Simulation summary

Formula & System & Functional & Remark & Result \\
\hline
α-quartz SiO$_{2}$(10$\bar{1}$0) hydroxylated with 7.6 vicinal silanols per square nanometre & reaction O-H* + InMe3 → O-InMe2* + CH4 (first ligand exchange), in-plane supercell area 1.31 nm² & transition-state theory on r2SCAN+rVV10 & this method missed its lab check on barriers & log10 of the rate of crossing the barrier in s⁻¹ (from the gas at 1 Torr, per free site, 200 °C) 4.4; log10 of the rate of crossing the barrier in s⁻¹ (from the gas at 1 Torr, per free site, 300 °C) 3.5; log10 of the rate of crossing the barrier in s⁻¹ (from the gas at 1 Torr, per free site, 400 °C) 3.0; log10 of the rate constant of crossing the barrier in s⁻¹ (from the adsorbed state, 100 °C) 8.6; log10 of the rate constant of crossing the barrier in s⁻¹ (from the adsorbed state, 200 °C) 9.4; log10 of the rate constant of crossing the barrier in s⁻¹ (from the adsorbed state, 300 °C) 9.9 \\
H-covered Ge(110) & reaction GaCl3(g) + H* → GaCl2* + HCl(g) (exchange with a surface group; the two bonds swap partners) at a surface Ge atom, 1.36 nm² cell & transition-state theory on RPBE//r2SCAN+rVV10 & not checked against measurements & log10 of the rate of crossing the barrier in s⁻¹ (from the gas at 1 Torr, per free site, 300 °C) -10.7; log10 of the rate of crossing the barrier in s⁻¹ (from the gas at 1 Torr, per free site, 400 °C) -8.8; log10 of the rate of crossing the barrier in s⁻¹ (from the gas at 1 Torr, per free site, 500 °C) -7.3 \\
bare Si(111)-(2×2) surface with adatoms & reaction Si2Cl6(g) → Si2Cl5* + Cl* (dissociative adsorption; Si2Cl5 goes to the Si rest atom and Cl to the Si adatom) at an adatom and the nearest rest atom (bare Si and bare Si), in-plane supercell area 1.54 nm² & transition-state theory on RPBE//r2SCAN+rVV10 & r2SCAN+rVV10 missed its lab check on barriers & log10 of the rate of crossing the barrier in s⁻¹ (from the gas at 1 Torr, per free site, 400 °C) -7.3; log10 of the rate of crossing the barrier in s⁻¹ (from the gas at 1 Torr, per free site, 600 °C) -5.6; log10 of the rate of crossing the barrier in s⁻¹ (from the gas at 1 Torr, per free site, 800 °C) -4.4; log10 of the rate of crossing the barrier in s⁻¹ (from the gas at 1 Torr, per free site, 1000 °C) -3.6 \\
β-Si$_{3}$N$_{4}$(0001) surface with 6.0 F atoms and 6.0 NH groups per nm² & etch step (*N)2(*NH)SiF + FNO(g) → (*N)2SiF2 + *NH(NO) (FNO breaking the Si-N back bond (to *NH)), A$_{cell}$ = 1.50 nm² & transition-state theory on rev-vdW-DF2//r2SCAN+rVV10 & r2SCAN+rVV10 missed its lab check on barriers; a lower path may exist & log10 of the rate of crossing the barrier in s⁻¹ (from the gas at 1 Torr, per free site, 25 °C) -17.2; log10 of the rate of crossing the barrier in s⁻¹ (from the gas at 1 Torr, per free site, 250 °C) -9.7; log10 of the rate of crossing the barrier in s⁻¹ (from the gas at 1 Torr, per free site, 600 °C) -5.6; log10 of the rate constant of crossing the barrier in s⁻¹ (from the adsorbed state, 25 °C) -11.2; log10 of the rate constant of crossing the barrier in s⁻¹ (from the adsorbed state, 250 °C) -2.0; log10 of the rate constant of crossing the barrier in s⁻¹ (from the adsorbed state, 600 °C) 2.8 \\